First-principles data

DFT-HSE06 predicts that C on N's site next to interstitial H in beta-Si3N4 [P63/m] has a trap level Et − Ev (0/2+) of 0.07 eV, a trap depth Ec − Et (0/2+) of 5.70 eV, a trap level Et − Ev (2-/0) of 4.60 eV and a trap depth Ec − Et (2-/0) of 1.18 eV. DFT-HSE06 predicts that C on N's site in Ba4B2ON4 [Cmce] has a trap level Et − Ev (0/+) of 0.77 eV, a trap depth Ec − Et (0/+) of 3.23 eV, a trap level Et − Ev (-/0) of 1.63 eV and a trap depth Ec − Et (-/0) of 2.37 eV. DFT-HSE06 predicts that the point defect V_O in Ruddlesden-Popper TiSr₂O₄ [#139] (atomic position 4e: 0, 0, 0.16) (remark: further charges may be stable) has a trap level Et − Ev (+/2+) of 3.50 eV, a trap depth Ec − Et (+/2+) of 0.01 eV, a trap level Et − Ev (0/+) of 3.52 eV and a trap depth Ec − Et (0/+) of 0.00 eV. DFT-HSE06 predicts that N on O's site in CaSeO4 [I41/a] has a trap level Et − Ev (2+/3+) of 1.32 eV, a trap depth Ec − Et (2+/3+) of 4.46 eV, a trap level Et − Ev (-/0) of 2.88 eV and a trap depth Ec − Et (-/0) of 2.90 eV.